Formula	Case	Theory	Remark	Result
amorphous In-Ga oxide (In:Ga = 1:5)	Ga atom (bonded to 4 O; to 5 O without the defect; 3.42 Å from the defect) at an O vacancy holding one H (charge +1; as H on metal; the missing O was bonded to 1 In and 3 Ga; nearest metals Ga at 2.0 Å, In at 2.3 Å, Ga at 2.4 Å, Ga at 2.9 Å and In at 3.6 Å)	LAK on r²SCAN geometries	such values missed their lab check; a learned potential made the glass	⁷¹Ga NMR quadrupolar coupling parameter C_Q -27.1 MHz
amorphous phase of In-Ga-Zn-O with 3:1:2 cation stoichiometry	O atom (bonded to 1 In, 1 Ga and 2 Zn; 3.58 Å from the defect) at interstitial H (charge -1; as H on metal; nearest metals In at 1.7 Å, Ga at 1.9 Å, Zn at 2.9 Å, Ga at 3.0 Å and Ga at 3.2 Å)	r2SCAN	not checked against measurements; a learned potential made the glass; usually not the lowest form at this charge; without the cell's charged background, about 0.2 eV higher per unit of positive charge; with the core hole its sign may differ	initial-state O 1s core-level shift (CLS) from the mean O binding energy in the defect-free film 0.24 eV; defect-induced initial-state shift in the O 1s binding energy of the same atom -0.23 eV